Simulation summary

With HISS+SOC, we obtain for Nb16CuPt [Cmmm] a calculated band gap of 0.00 eV.

With rev-vdW-DF2, we obtain for Pt1 S4 Sn1 [P3m1] (-2% biaxial strain in the (0001) plane) a calculated band gap of 0.81 eV.

Calculations on PtTi [P213] with r2SCAN+rVV10 yield a calculated band gap of 0.00 eV.

Calculations on boron monoselenide [R-3m] with HSE06 yield a calculated band gap of 2.68 eV.

Calculations on Hf3 Pt5 [Pbam] with vdW-DF-cx yield a calculated band gap of 0.00 eV.

With HSE06, we obtain for GdVO4 [I41/amd] a calculated band gap of 4.44 eV.

With GW (G0W0 from r2SCAN), we obtain for Cu1 I5 Na4 [R-3m] a calculated band gap of 3.48 eV.

With MS0, we obtain for Au2 Ba1 Se4 Si1 [I222] a calculated band gap of 1.25 eV.